Computed values

cubic AlP, Ge atom occupying an Al lattice site (Ge_Al), with the pure elements as reservoirs by rev-vdW-DF2 with HSE06 band edges (remark: not checked against measurements) → midgap formation energy 1.28 eV, q minimizing the formation energy E_f(q) at E_F = E_g/2 above the VBM 1 e
alpha-Si₃N₄, Sc atom occupying a Si lattice site (Sc_Si), on the 6c site with 4 N neighbours at a mean 1.74 Å, with the pure elements as reservoirs by r2SCAN with HSE06 band edges (remark: not converged with the cell's size; not checked against measurements) → midgap formation energy -0.09 eV, q minimizing the formation energy E_f(q) at E_F = E_g/2 above the VBM -1 e
3C-SiC (F-43m), W on C's site, with the pure elements as reservoirs by rev-vdW-DF2 with HSE06 band edges (remark: not checked against measurements) → midgap formation energy 7.90 eV, q minimizing the formation energy E_f(q) at E_F = E_g/2 above the VBM 2 e
m-HfO₂, Ta atom occupying a Hf lattice site (Ta_Hf), with the pure elements as reservoirs by hybrid DFT (HSE06) (remark: a hybrid suits this metal reservoir poorly; not checked against measurements) → midgap formation energy 1.65 eV, q minimizing the formation energy E_f(q) at E_F = E_g/2 above the VBM 1 e, defect formation energy at the valence band maximum (q = +1) -1.19 eV, defect formation energy at the valence band maximum (q = 0) 3.37 eV, defect formation energy at the valence band maximum (q = -1) 8.55 eV